First-principles data

Q: What does r2SCAN give for substitutional manganese on the yttrium site in cubic yttria (No. 206) (6-coordinate Y site, mean Y–O bond length 2.28 Å, spin-only moments 3 μB (charge +1) and 4 μB (charge 0)) (remark: such barriers missed their lab check, and real ones can be far lower)?
A: The Marcus barrier height for electron trapping at the defect with charge +1 is 0.33 eV.

Task: estimate the r2SCAN on HSE06 geometries result for a complex of an oxygen-site vacancy and substitutional zirconium on the hafnium site in monoclinic hafnia (No. 14) (charge -1, spin 1/2, on the O site with 4 Hf at a mean 2.20 Å, about C1 symmetry, nucleus: Hf with 7 O at 2.05 to 2.26 Å, 3.41 Å from the atom with the most spin).
Answer: Voronoi atomic spin population ρ 0.004 electrons

Task: estimate the RPBE//rev-vdW-DF2 result for the reaction SiH3CH3* → CH3* + SiH3* on Si-terminated tetragonal WSi2(112) precovered with 16.9 F per nm² (1.24 nm² of surface per periodic cell) (remark: the layer has a lower arrangement that the search missed; the barrier may be too high, as the path starts above the reactants' lowest state; the surface itself rearranges; counts from the reactant's rearranged layer; the top may be too high, as its layer is in a higher form than the reactant's; may include a further rebuilding of the surface; only an estimate, as no saddle converged).
Answer: apparent activation energy relative to the gas-phase reactant 6.99 eV

Q: What does LDA on rescaled PBEsol geometries give for the solute element Co at the (111)-oriented free surface of cubic rhodium metal (No. 225) (unreconstructed stepped (332) surface, 12.3 Å wide terraces, close-packed B steps with triangular microfacets, decorated with one Co adatom every 8.0 Å along the edge)?
A: The local magnetic moment on Co is 1.8 μ_B.

Q: What does rev-vdW-DF2 give for atomic sulfur incorporated interstitially just below the Si-terminated (011) facet of PtSi (axes b < a < c, 1.3 S atoms/nm², most stable site 2.37 to 4.73 Å deep) (remark: this method missed its lab check on pure metals; metastable, as a structure with a displaced host atom lies lower)?
A: The absorption energy (μ_S = E(H2S) − E(H2), gas-phase references, exothermic negative) is 3.36 eV and the energy referenced to sulfur adsorbed on the surface is 4.33 eV.

Task: estimate the r2SCAN+rVV10 on r2SCAN geometries result for cleavage through a sheet of Bi on Ir sites in the (111) plane of Ir (Fm-3m) (3.91 Bi per nm² or 1 per 4 primitive cells of the plane, neutral cell, cut between atomic planes 2.22 Å apart) (remark: the same calculation in r2SCAN missed its lab check).
Answer: relaxed ΔW_sep per Bi atom (bulk-to-surface E_seg, negative if embrittling) -3.63 eV and relative shift of the relaxed separation work from the pure-crystal value -38.5 %

Task: estimate the PBEsol result for perovskite KTaO3 ((110) film at +2% biaxial strain, space group Cmm2, pseudocubic axes a ≤ b, single domain at 0 K and fixed strain) (remark: the same calculation in r2SCAN+rVV10 missed its lab check; the cell is polar, so this may be a frozen ferroelectric's response; the soft mode is very sensitive to the pseudopotentials).
Answer: out-of-plane dielectric constant between fields of ±1 MV/cm 138, P_ind normal to the film (E = 1 MV/cm) 12.11 μC cm⁻² and ESD (1 MV/cm, field normal to film) 5.12 J/cm³

Q: What does r2SCAN give for a complex of a tellurium-site vacancy and substitutional nitrogen on the tellurium site in cubic zinc telluride (charge +1, Cs symmetry, local vibrational mode: the 6th highest of 6 found about its light atoms, mostly of atoms other than the defect's N, in a phonon gap) (remark: its lab check passed, but had no case like this; the structure may be metastable in r2SCAN; further local modes may be missing)?
A: The harmonic vibrational wavenumber is 148 cm⁻¹ and the ν̃_harm (¹⁴N → ¹⁵N at the defect's N) is 148 cm⁻¹.

Task: estimate the HSE06 (relaxed in HSE06) result for a substitutional H on an O site in amorphous indium tin oxide (In/Sn = 9/1) (averaged over sites, Fermi level at E_C, chemical potentials from ½O2 and ½H2) (remark: a learned potential made the glass; not checked against measurements; some of its traps are shallow in r2SCAN, and may ionise in a larger cell).
Answer: E_form, charge state +1 2.43 eV

Q: What does ωB97M-V/C-PCM//B3LYP-D4 give for aqueous Si-O scission with OH⁻ as the etching species (SiF3-OSiH3 cluster for SiO2) (associative pathway, 6 additional explicit waters, etchant concentration 1 mol/L) (remark: this method missed its lab check; in ωB97M-V/SMD it lies below a neighboring minimum, so is no barrier from that side)?
A: The ΔG‡ of TS3 (step with 2 H transfers) with respect to the separated reactants at 25 °C is -22.4 kJ mol⁻¹ and the Gibbs free energy change at 25 °C from the separated reactants to transition state 4 (H-transfer step) is -29.9 kJ mol⁻¹.

Q: What does LC-ωPBE-D3(BJ)/SMD//B3LYP-D4 give for the H2PO4⁻-induced splitting of the Si–N bond of the water-solvated silicon nitride cluster Si(NH2)2(OH)-NH2 (associative pathway, 3 additional explicit waters, etchant concentration 1 mol/L) (remark: this method missed its lab check; ωB97M-V's Si-N barriers are far below those from measured etch rates)?
A: The Δ‡G at 25 °C (greatest increase from the reactants or any preceding local minimum) is 22.1 kJ mol⁻¹ and the log10 of the per-bond transition state theory rate in s⁻¹ at 25 °C in 1 M etchant is 8.9.

Q: What does RPBE give for a near-interface N DB (backed by 2 Si) in the SiO2/Si3N4 stack (2.8 Å into the amorphous Si3N4 from interface 2, total charge 0, reaction: N-H → bare N + H on a nearby anion) (remark: one path at one site in one model; no saddle lies above both ends; not checked against measurements)?
A: The forward energy barrier is 1.30 eV and the back-reaction barrier, E_b,rev is 0.00 eV.